Computed values

## Cl6Fr2Mn [Fm-3m]
MGGAC results
largest local magnetic moment (spin contribution): 3.122 Bohr magnetons

## GaCoF6 [R-3]
HSE results
largest local magnetic moment (spin contribution): 3.344 Bohr magnetons

## Cs2F5Mo [P4/mmm], biaxial ε∥ = -1.5%, (001) plane
r2SCAN+SOC results
remark: not the ground state
largest local magnetic moment (spin contribution): 2.558 Bohr magnetons
largest single-atom μ_orb (magnitude): 0.059 Bohr magnetons

## Te2V [P-6m2], in the unit cell of MoTe2
r2SCAN+rVV10 results
largest local magnetic moment (spin contribution): 1.220 Bohr magnetons